We ran Boltzmann equation in the hybrid HSE06 on Ge2VO6 (space group P42/mnm) (temperature: 300) and found that its mean relative phonon linewidth at room temperature (BTE, HSE06) is 1.18 % and its κC/(κP + κC) at room temperature (phonon BTE, HSE06) is 3.52 %.